Simulation summary

[transition-state theory on optB88-vdW//r2SCAN+rVV10] O-precovered Ru(0001) (θ = 0.25 ML, hcp hollows, 2×2 structure), reaction Ru(tmm)(CO)3 → Ru(tmm)(CO)2* + CO* (Ru(tmm)(CO)3 = tricarbonyl(trimethylenemethane)ruthenium), 1.01 nm² cell, gas at 10 Pa (remark: r2SCAN+rVV10 missed its lab check on sticking probabilities; the product can fall back, so it assumes a further step that takes 1 s): log10 of the net rate per site in s⁻¹, ignoring competing reactions (150 °C) = 2.9, log10 of the net rate per site in s⁻¹, ignoring competing reactions (250 °C) = 2.6, log10 of the net rate per site in s⁻¹, ignoring competing reactions (350 °C) = 2.3, log10 of the net rate per site in s⁻¹, ignoring competing reactions (450 °C) = 2.0
[transition-state theory on r2SCAN+rVV10] W(110) (clean surface), reaction Ru(EtCp)2 → Ru(EtCp)* + EtCp* (Ru(EtCp)2 = bis(ethylcyclopentadienyl)ruthenium) at a full inhibitor layer of bis(dimethylamino)dimethylsilane (bound by SiMe2(NMe2)2 → SiC4H12N* + C2H6N*; 1.3 per nm²), 1.48 nm² cell, gas at 10 Pa (remark: not checked against measurements; from a constrained structure, not a true saddle; the inhibitors move aside, over an unknown barrier; with estimated vibrations): log10 of the net rate per site in s⁻¹, ignoring competing reactions (150 °C) = -21.5, log10 of the net rate per site in s⁻¹, ignoring competing reactions (250 °C) = -17.7, log10 of the net rate per site in s⁻¹, ignoring competing reactions (350 °C) = -15.4